Crystal, Symmetry, System, Functional, Remark, Result
TaN, P-6m2, "free-standing 1.56 nm diameter [2-1-10] nanowire, 52 atoms per repeat, as Ta26N26, 300 K, current along the wire", PBEsol on rescaled r2SCAN geometries, not checked against measurements, ballistic Landauer conductance 12.1 G₀; area-normalized ballistic conductance 0.498 ×10¹⁵ S/m²; conductance per unit cross section relative to bulk in the ballistic limit 10.7; conductivity relative to bulk at the same constant relaxation time 9.79; relative contribution of the majority spin channel to the total ballistic conductance 57 %
HfSi2, #63, "isolated [100] nanowire with a diameter of 0.82 nm, made, 12-atom Hf4Si8 repeat unit, axial transport at 300 K", r2SCAN, not checked against measurements; partly reconstructed from the ideal cut, ballistic conductance for a Fermi level shift of -0.2 eV 3.81 G₀; ballistic conductance for a Fermi level shift of -0.1 eV 3.33 G₀; ballistic conductance for a Fermi level shift of +0.1 eV 2.80 G₀; ballistic conductance for a Fermi level shift of +0.2 eV 2.84 G₀
NbSi2, P6222, "free-standing 0.87 nm diameter [0001] nanowire, 27 atoms per repeat, as Nb9Si18, 300 K, current along the wire", r2SCAN, "not checked against measurements; partly reconstructed from the ideal cut; magnetic here, unlike the bulk, perhaps spuriously; functionals differ widely on its moments; another spin state competes; another spin state is nearly tied, and may conduct very differently; very sensitive to the Fermi level", ballistic conductance for a Fermi level shift of -0.2 eV 1.52 G₀; ballistic conductance for a Fermi level shift of -0.1 eV 1.09 G₀; ballistic conductance for a Fermi level shift of +0.1 eV 1.69 G₀; ballistic conductance for a Fermi level shift of +0.2 eV 1.87 G₀
Al3Ir, #194, "isolated [2-1-10] nanowire with a diameter of 1.35 nm, made, 40-atom Al30Ir10 repeat unit, axial transport at 300 K", RPBE on rescaled r2SCAN geometries, not checked against measurements, ballistic Landauer conductance 8.62 G₀; area-normalized ballistic conductance 0.456 ×10¹⁵ S/m²; conductance per unit cross section relative to bulk in the ballistic limit 1.76; conductivity relative to bulk at the same constant relaxation time 1.48
NTi, #225, "isolated [110] nanowire with a diameter of 1.58 nm, made, 62-atom Ti31N31 repeat unit, axial transport at 300 K", PBEsol on rescaled r2SCAN geometries, not checked against measurements, ballistic conductance for a Fermi level shift of -0.2 eV 9.11 G₀; ballistic conductance for a Fermi level shift of -0.1 eV 10.0 G₀; ballistic conductance for a Fermi level shift of +0.1 eV 9.62 G₀; ballistic conductance for a Fermi level shift of +0.2 eV 11.8 G₀
HfN, Fm-3m, "free-standing 1.05 nm diameter [110] nanowire, 24 atoms per repeat, as Hf12N12, 300 K, current along the wire", RPBE on rescaled r2SCAN geometries, not checked against measurements, ballistic Landauer conductance 4.29 G₀; area-normalized ballistic conductance 0.378 ×10¹⁵ S/m²; conductance per unit cross section relative to bulk in the ballistic limit 0.334; conductivity relative to bulk at the same constant relaxation time 0.165; relative contribution of the majority spin channel to the total ballistic conductance 44 %
RhSi, #62, "isolated [100] nanowire with a diameter of 0.61 nm, made, 12-atom Rh6Si6 repeat unit, axial transport at 300 K", r2SCAN, "not checked against measurements; magnetic here, unlike the bulk, perhaps spuriously; functionals differ widely on its moments; another spin state competes", ballistic Landauer conductance 2.09 G₀; area-normalized ballistic conductance 0.547 ×10¹⁵ S/m²; conductance per unit cross section relative to bulk in the ballistic limit 4.68; conductivity relative to bulk at the same constant relaxation time 10.5; relative contribution of the majority spin channel to the total ballistic conductance 49 %
TiAl, P4/mmm, "free-standing 1.14 nm diameter [110] nanowire, indices of the four-atom cell, 18 atoms per repeat, as Al9Ti9, 300 K, current along the wire", PBEsol on rescaled r2SCAN geometries, not checked against measurements, ballistic conductance for a Fermi level shift of -0.2 eV 7.71 G₀; ballistic conductance for a Fermi level shift of -0.1 eV 9.21 G₀; ballistic conductance for a Fermi level shift of +0.1 eV 6.36 G₀; ballistic conductance for a Fermi level shift of +0.2 eV 5.94 G₀
Re, #194, "isolated [0001] nanowire with a diameter of 0.65 nm, made, longitudinal transport at 300 K, 10 atoms per period", r2SCAN, not checked against measurements, ballistic conductance for a Fermi level shift of -0.2 eV 6.32 G₀; ballistic conductance for a Fermi level shift of -0.1 eV 5.94 G₀; ballistic conductance for a Fermi level shift of +0.1 eV 6.01 G₀; ballistic conductance for a Fermi level shift of +0.2 eV 6.04 G₀
Pt2Si, #139, "isolated [110] nanowire with a diameter of 0.8 nm, made, 18-atom Pt12Si6 repeat unit, axial transport at 300 K", r2SCAN, "not checked against measurements; gapped, so only thermal carriers conduct and the value is very unsure", ballistic Landauer conductance 1.06 G₀; area-normalized ballistic conductance 0.164 ×10¹⁵ S/m²; conductance per unit cross section relative to bulk in the ballistic limit 0.305; conductivity relative to bulk at the same constant relaxation time 0.0714
PdSi, #62, "isolated [010] nanowire with a diameter of 1.36 nm, made, 34-atom Pd17Si17 repeat unit, axial transport at 300 K", RPBE on rescaled r2SCAN geometries, not checked against measurements, ballistic Landauer conductance 8.06 G₀; area-normalized ballistic conductance 0.419 ×10¹⁵ S/m²; conductance per unit cross section relative to bulk in the ballistic limit 0.862; conductivity relative to bulk at the same constant relaxation time 0.471
Al3Cu2, #164, "isolated [2-1-10] nanowire with a diameter of 1.06 nm, made, 25-atom Al15Cu10 repeat unit, axial transport at 300 K", RPBE on rescaled r2SCAN geometries, "not checked against measurements; run without spin, though it may be magnetic", ballistic Landauer conductance 7.10 G₀; area-normalized ballistic conductance 0.598 ×10¹⁵ S/m²; conductance per unit cross section relative to bulk in the ballistic limit 0.983; conductivity relative to bulk at the same constant relaxation time 0.826